Computed values

Compound & Space group & System & Method & Remark & Result \\
\hline
GaAlAs₂ & No. 156 & - & PBEsol & - & cell volume per atom 22.8 Å³ per atom \\
W₂Ru₃Al₃ & No. 187 & in the W₂Ru₃Ir₃ lattice & MS2 & - & mean density of states in a window of roughly ±0.2 eV centred on EF 0.629 states/eV per atom \\
Au3SF2 & Immm & - & vdW-DF2 & - & cell volume per atom 19.0 Å³ per atom \\
Hf₂SnBiSb₂ & No. 8 & - & HSE06 & - & mean density of states in a window of roughly ±0.4 eV centred on EF 0.299 states/eV per atom; enthalpy of mixing ΔH_mix from the P4̄m2 end members Hf₂SnSb₃ and Hf₂SnBi₃ 14.88 meV atom⁻¹ \\
PdNi8 & I4/mmm & - & optB88-vdW & - & magnetic moment 0.59 Bohr magnetons per atom \\
MgGa₂GeN₄ & No. 121 & - & PBEsol+D3(BJ) & - & average electron effective mass 0.19 m_0 \\
CaAs₂N₄ & No. 9 & - & r²SCAN & - & formation enthalpy -0.13 eV per atom \\
NbTe2Br2 & P-1 & - & HSE06+D3(BJ) & - & calculated VBM–CBM gap 1.01 eV \\
Ba₂AgAuAs₂ & No. 187 & - & vdW-DF-C09 & - & cell volume per atom 26.9 Å³ per atom \\
ScAl₂CNO & No. 166 & +3% [112̄0] uniaxial strain, lateral dimensions fixed & PBEsol & - & lowest zone-centre optic mode frequency (negative when imaginary) 109.7 1/cm \\
IrPtGe & P-62m & - & PBEsol+SOC & doubtful: it includes the strain energy of another functional's geometry & formation enthalpy -0.12 eV per atom \\
TiMn2S6 & P-3m1 & - & LDA & doubtful: it includes the strain energy of another functional's geometry & formation enthalpy -0.85 eV per atom \\
Na2BaSnCl6 & R3 & - & HSE06 & - & calculated VBM–CBM gap 4.77 eV \\
alpha-SrSiO3 & C2/c & +0.8% biaxial strain in the (100) plane & PET-OMAD-S (machine-learned potential) & - & lowest zone-centre optic mode frequency (negative when imaginary) 81.35 1/cm \\
Ta2Ti4C3N3 & P3m1 & - & HSE06 & - & cell volume per atom 10.1 Å³ per atom \\
InAlPAs & No. 26 & - & PBEsol & - & lowest zone-centre optic mode frequency (negative when imaginary) 42.85 1/cm; average lattice thermal conductivity at 300 K 18.51 W/(m K); mean κ_lat of the monoisotopic crystal at T = 300 K 18.54 W/(m K) \\
CuGe₄SSe₄ & No. 160 & - & PET-OMat-S (machine-learned potential) & without LO-TO splitting & highest optical phonon frequency at Γ 320 1/cm \\
Cu2SnSiS4 & I-42m & - & r²SCAN & without LO-TO splitting & highest optical phonon frequency at Γ 493 1/cm \\
Sr₂Pt₂Al & No. 71 & - & r²SCAN & - & mean density of states in a window of roughly ±0.2 eV centred on EF 0.395 states/eV per atom; ħω_p (directional average) 3.968 eV; (ρλ)_avg over directions 21.30 10⁻¹⁶ Ω m² \\
NbPdGa & No. 187 & - & HSE06 & - & formation enthalpy -0.52 eV per atom \\
ScBiO4 & Cmmm & - & r²SCAN & - & mh* (harmonic average over directions) 1.650 m_0 \\
SnSiSe₄ & No. 82 & - & r²SCAN & doubtful & phonon thermal conductivity along the c-axis at 300 K 3.735 W/(m K) \\
Ba₂SrW₂O₉ & No. 166 & [11̄00], [0001] shear strain component = +3.38% & SOGGA11 & - & mean high-frequency relative permittivity 4.574; long-wavelength index of refraction (isotropic average) 2.139 \\
Ag₄CuNCl₂ & No. 71 & - & r²SCAN+SOC & - & formation enthalpy -0.02 eV per atom \\